When Ca3Zn (Pm-3m) is calculated with DFT-r2SCAN, the volume per atom is 32.4 Å³ per atom.

We ran DFT-PBEsol on triclinic PbB₂ZrS₅O (P1) and found that its volume per atom is 19.8 Å³ per atom.

When cubic Mo₂TaHf (Fm-3m) is calculated with DFT-PBEsol, the volume per atom is 16.9 Å³ per atom.

When Cd5S2Se3 (R3m) (+0.5% biaxial strain in the (0001) plane) is calculated with DFT-PBEsol, the volume per atom is 26.9 Å³ per atom.

We ran DFT-r2SCAN on NaYOsH6 (F-43m) and found that its volume per atom is 9.6 Å³ per atom.

We ran PET-MAD-S 1.6 (machine-learned potential) on tetragonal Mo₆NbTa (P4/mmm) (biaxially strained by +1% in the (100) plane) and found that its volume per atom is 16.4 Å³ per atom.

We ran DFT-PBEsol on monoclinic LaSbO₄ (C2/c) and found that its volume per atom is 14.1 Å³ per atom.

We ran rev-vdW-DF2 on AlTe (R3m) (at 1.5 GPa) and found that its volume per atom is 29.8 Å³ per atom.

We ran PET-OMat-S (machine-learned potential) on Cu2GeSSe2 (Cmc21) and found that its volume per atom is 21.0 Å³ per atom.

When tetragonal ZnRh₂Cu (I-4m2) is calculated with DFT-HSE06, the volume per atom is 13.3 Å³ per atom.

We ran PBEsol+D3(BJ) on chalcopyrite MgGeP₂ (at a pressure of 1.5 GPa) and found that its volume per atom is 21.4 Å³ per atom.

When K2SrMg2S4 (C2/m) is calculated with DFT-PBEsol, the volume per atom is 26.3 Å³ per atom.